- iridium ditelluride [Pnma]: r²SCAN mass density 10.10 g/cm^3, energy relative to competing phases 19 meV/atom, cohesive energy (E_coh) 4.21 eV per atom, electronic density of states at the Fermi level N(E_F) 0.27 per eV per atom; vs measured: IrTe2 (P-3m1): density 10.3 g/cm³ (X-ray density)
- ScRh3Ga2 [Cmmm]: r²SCAN mass density 9.49 g/cm^3, energy relative to competing phases 30 meV/atom, cohesive energy (E_coh) 5.25 eV per atom, electronic density of states at the Fermi level N(E_F) 0.31 per eV per atom
- CuTaMoO6 (copper tantalum molybdenum oxide) [P2_1]: r²SCAN mass density 6.80 g/cm^3, energy relative to competing phases 72 meV/atom, cohesive energy (E_coh) 5.98 eV per atom
- Sn3IrF3 (tin iridium fluoride) [R-3c]: r2SCAN+rVV10 mass density 7.63 g/cm^3, energy relative to competing phases -40 meV/atom, cohesive energy (E_coh) 4.63 eV per atom